First-principles data

| formula | space group | theory | largest long-lived d-shell local moment in the paramagnetic state [μ_B] | largest instantaneous d-electron local moment [μ_B] |
|---|---|---|---|---|
| Cu2Pd3O8 | Imm2 | PBEsol+DMFT | 0.645 | 1.142 |